DFT results

SrCaPd2Au8 [Imm2]
functional: LDA
remark: doubtful: it includes the strain energy of another functional's geometry
alloy formation enthalpy from the P-6m2 parent compounds SrPdAu4 and CaPdAu4: -1.069 meV atom⁻¹